Calculated properties

ordered In0.6Al0.4As0.4Sb0.6 (R3m) was studied in rMS-RPBEl, where its E_f equals -0.19 eV per atom.
Mg4Hg3S6Se (R3m) was studied in LDA, where its E_f equals -1.06 eV per atom.
Within PET-OMat-S (machine-learned potential), Ti2TaVN2 (P4mm) is found to have an E_f of -1.15 eV per atom.
InSeBr (indium selenide bromide) (P3m1) was studied in r²SCAN+D3(BJ), where its E_f equals -0.93 eV per atom.
Cs2BaTe2 (Ibam) was studied in PBEsol, where its E_f equals -1.20 eV per atom.
Within PBEsol, AgGaSe2O8 (C2/m) is found to have an E_f of -0.85 eV per atom.
Within r2SCAN, WC2 (R-3m) is found to have an E_f of 1.07 eV per atom.
Within LDA, Sr2ScAuO6 (Fm-3m) (remark: doubtful: it includes the strain energy of another functional's geometry) is found to have an E_f of -2.38 eV per atom.